Simulation summary

r²SCAN predicts that monoclinic CuAs2O6 [C2/m, #12] has a K0 of 156 GPa.